Calculated properties

1. orthorhombic bismuth metasilicate (Cmc21): GW (G0W0 from HSE06) median optical excitation energy 8.816 eV
2. CsInBr3 (cesium indium bromide) (P-1): DFT-HSE06 unit-cell parameter a 6.405 Å, cell length b 8.162 Å, c 9.467 Å, volumetric mass density 3.549 g/cc, average nearest-neighbor distance ⟨d_NN⟩ 2.799 Å, minimum distance between any two atoms 2.576 Å
3. TiW2Mn (P4/nmm), (100) surface, 4.3 Å film: PBEsol+DMFT calculated E_g 0.0 eV
4. Sn2PtS6 (tin platinum sulfide) (C2/m): r2SCAN+D3(BJ) unit-cell parameter a 13.12 Å, cell length b 3.623 Å, c 8.419 Å, volumetric mass density 5.337 g/cc, average nearest-neighbor distance ⟨d_NN⟩ 2.463 Å, ∠(a, c) of the conventional cell 103.7 degrees
5. PbGeSn2Se3Te (Amm2): rVV10 (remark: doubtful) m_h* (harmonic average over directions) 0.275 m_0
6. In5AlN6 (P3m1), neutral In vacancy (site 4 of 5), 36-atom cell, from the pure elements: DFT-r2SCAN defect formation energy 6.4 eV
7. MgZrSb (magnesium zirconium antimonide) (I4/mmm): PET-OMat-S (machine-learned potential) G_H 32.70 GPa, E_Hill 84.81 GPa, elastic stiffness c11 99.93 GPa, elastic stiffness c12 61.78 GPa, elastic stiffness c13 39.11 GPa, elastic stiffness c33 147.9 GPa
8. BaSr2Ga2Si2 (barium strontium gallium silicide) (Immm), (010) slab, 12.1 Å film: DFT-PBEsol γ_surf 0.9 J/m2
9. cadmium monoxide (CdO), film with its surfaces parallel to the (10-10) planes, about 13 Å thick: DFT-PBEsol ionization potential 5.7 eV
10. Ca2MgAu intermetallic (P4/mmm), V_Ca×, 32-atom cell, from the pure elements: DFT (LDA) (remark: doubtful: it includes the strain energy of another functional's geometry) defect formation energy 1.8 eV
11. K4Pd2TeSe3 (Cm): DFT-PBEsol average volume per atom 29 A^3/atom
12. ZrTiPd (P4/mmm), neutral Ti vacancy, 54-atom cell: DFT-r2SCAN average outward displacement of the defect's nearest neighbors -0.030 Å, maximum displacement of a host atom from its unrelaxed position 0.069 Å